First-principles data

MgLa2Zn3In4 (P-4m2), neutral In vacancy (site 1 of 3), 30-atom cell, from the pure elements / PET-OMat-S (machine-learned potential) / defect formation energy: 1.43 eV
CrSb3S8 (R-3m), sheet, 1 layer / r²SCAN / net moment: 0.15 μB/atom
Al4PtCo2Ru (R-3m, no. 166) / r²SCAN+rVV10 / density of states within about 0.4 eV of the Fermi level: 0.412 states/eV per atom
Au3Ni13 (Amm2, no. 38), lithium on the gold site (Li(Au)) (next to 2 Au and 10 Ni), 1/6 substitution / r²SCAN / density of states within about 0.4 eV of the Fermi level: 1.097 states/eV per atom / net spin moment of the cell: 17.5 μB / largest spin moment on one atom: 0.768 μB
FeRu2V5(100) slab (I4/mmm, no. 139), slab thickness = 6.2 Å / GGA-PBEsol / calculated band gap: 0.00 eV
NiPtFe2 (I4/mmm, no. 139), neutral platinum vacancy (V(Pt)), 32 atoms/cell / HSE06 (remark: doubtful) / net spin moment of the cell: 59.53 μB
ZnAgYLa (P4mm, no. 99), neutral yttrium vacancy (V(Y)), supercell size: 32 atoms, reference: pure elements / SOGGA (remark: doubtful: it includes the strain energy of another functional's geometry) / defect formation energy: 2.51 eV
CrLiRb2Br6(10-10) slab (P-3m1, no. 164), slab thickness = 12.6 Å / HSE06 / surface energy: 0.08 J/m2
Heusler GaMnCo2 (Fm-3m, no. 225), titanium on the gallium site (Ti(Ga)), 1/8 substitution / PET-OMat-S (machine-learned potential) / substitution energy: -0.14 eV
Y4AsTe3 (I4/mmm) / r²SCAN+SOC / calculated band gap: 0.00 eV
InPd4Sr2As3 (C222, no. 21), cadmium on the palladium site (Cd(Pd)) (site 1 of 3), 1/12 substitution / r²SCAN / lattice constant a: 6.196 Å / lattice constant b: 6.196 Å / lattice constant c: 10.87 Å / mean distance from the doped site to its 4 nearest neighbours: 2.717 Å / change in volume per atom: 1.313 %
AlIn5As4Sb2 (P3m1, no. 156), tin on the indium site (Sn(In)) (site 2 of 5), 1/15 substitution / r²SCAN / lattice constant a: 4.385 Å / lattice constant c: 21.53 Å / mean distance from the doped site to its 4 nearest neighbours: 2.691 Å / change in volume per atom: 0.585 %
Cr2FeS4(010) slab (C2/m, no. 12), slab thickness = 7.8 Å / r²SCAN (remark: doubtful: the cell isn't fully relaxed) / work function: 4.97 eV
Sn4Rh(110) slab (Ccce, no. 68), slab thickness = 8.3 Å / r²SCAN / mean distance to the nearest neighbour: 2.664 Å / distance between the film's outermost nuclei: 7.331 Å / shortest distance between two atoms: 2.633 Å
IrScY(001) slab (Pnma, no. 62), slab thickness = 12.8 Å / vdW-DF-C09 / work function: 2.37 eV
Zn8S2TeSe5 (Pm, no. 6) / GGA-PBEsol / hole mass (harmonic mean over directions): 0.273 m_e / median energy of the optical transitions: 5.285 eV / energy of mixing from Zn4STe3 and Zn4SSe3 in the R3m structure: 7.951 meV/atom